Simulation summary

r²SCAN+rVV10 run on clean β-Si3N4(0001), reaction AlMe2(OiPr) → AlMe(OiPr)* + Me* (dissociative adsorption), 1.50 nm² cell finished: zero-point energy correction to the adsorption energy before reaction = 0.09 eV, zero-point vibrational contribution to the energy of reaction, with the separated reactants as the zero of energy and the product as the final state = 0.10 eV
r²SCAN+rVV10 run on clean AlN(11-20), reaction Mg(C5H5)2(g) → MgC5H5* + C5H5* (dissociative adsorption; MgC5H5 goes to the N atom and C5H5 to the Al atom) at two top atoms that surface each other across a trough (bare Al and bare N), 1.07 nm² cell (remark: crowded by its periodic images) finished: zero-point energy correction to the adsorption energy before reaction = 0.01 eV
r²SCAN+rVV10 run on clean buckled-dimer Si(100)-p(2×2), reaction AlMe2(OiPr) → AlMe(OiPr)* + Me* (dissociative adsorption), 1.18 nm² cell finished: zero-point energy correction to the adsorption energy before reaction = 0.04 eV, zero-point vibrational contribution to the energy of reaction, with the separated reactants as the zero of energy and the product as the final state = 0.07 eV
r²SCAN+rVV10 run on bare rutile TiO2(110), etch step SF4(g) → F (on 1 Ti) + SF3 (on 1 O) (SF4 breaking its S-F bond), 1.15 nm² cell (remark: sensitive to the slab's thickness) finished: zero-point correction to the adsorption energy before reaction = 0.01 eV, difference in zero-point vibrational energy between the product and the separated reactants = 0.01 eV
r²SCAN+rVV10 run on clean GaN(10-10), strained by +3.0% in its plane, reaction Ga(CH3)3(g) → Ga(CH3)2* + CH3* (dissociative adsorption; Ga(CH3)2 goes to the N atom and CH3 to the Ga atom) at two bonded surface atoms (bare Ga and bare N), 1.40 nm² cell finished: zero-point energy correction to the adsorption energy before reaction = 0.02 eV, zero-point vibrational contribution to the energy of reaction, with the separated reactants as the zero of energy and the product as the final state = 0.06 eV
r²SCAN+rVV10 run on monoclinic ZrO2(-111) ALD starting surface with 4.5 bridging hydroxyls (OH) per nm², reaction OH* + EtSH → SEt* + H2O (surface group's replacement), 1.33 nm² cell finished: zero-point energy correction to the adsorption energy before reaction = 0.05 eV
r²SCAN+rVV10 run on Ge(111) whose top-layer Ge atoms each carry one Cl, etch step (*Ge)GeCl3 + HCl(g) → *GeH + GeCl4(g) (HCl breaking the last Ge-Ge back bond; once the site has reacted with 2 HCl), 1.25 nm² cell (remark: includes the strain of a crowded layer) finished: zero-point correction to the adsorption energy before reaction = 0.02 eV
r²SCAN+rVV10 run on hydroxylated rutile SnO2(110), with 4.7 terminal OH and 4.7 bridging OH per nm², reaction O-H* + SiMe3(NMe2) → O-SiMe3* + HNMe2 (first ligand exchange), 1.29 nm² cell (remark: sensitive to the slab's thickness) finished: zero-point energy correction to the adsorption energy before reaction = 0.00 eV, ΔE_ZPE of the overall reaction, from separated reactants to separated products = 0.04 eV
r²SCAN+rVV10 run on Cu(111) surface, no adsorbates or surface termination groups, reaction Ti(NMe2)4 → Ti(NMe2)3* + NMe2* (dissociative adsorption), 0.88 nm² cell finished: zero-point energy correction to the adsorption energy before reaction = 0.01 eV, zero-point vibrational contribution to the energy of reaction, with the separated reactants as the zero of energy and the product as the final state = -0.01 eV
r²SCAN+rVV10 run on clean GaAs(001)-c(4×4)β, reaction Zn(C2H5)2(g) → ZnC2H5* + C2H5* (dissociative adsorption) at the two atoms of one dimer (bare As and bare As), the dimer is the middle one of its block, 1.28 nm² cell finished: zero-point energy correction to the adsorption energy before reaction = 0.00 eV
r²SCAN+rVV10 run on amorphous HfO2 with 6.7×10¹⁴ F atoms/cm², ligand transfer F* + Hacac → acac* + HF, which hands acac to a top Hf atom (originally bonded to 5 F and 1 O), 1.19 nm² cell (remark: one patch of a glass that a learned potential made; the surface is metastable, as it has a lower form) finished: zero-point correction to the adsorption energy before reaction = 0.03 eV
r²SCAN+rVV10 run on Pt(111) at zero adsorbate coverage, etch step HCl(g) → Cl (on 3 Pt) + H (on 1 Pt) (HCl breaking its H-Cl bond), 1.07 nm² cell (remark: its electronic state is in doubt) finished: zero-point correction to the adsorption energy before reaction = 0.02 eV, difference in zero-point vibrational energy between the product and the separated reactants = 0.04 eV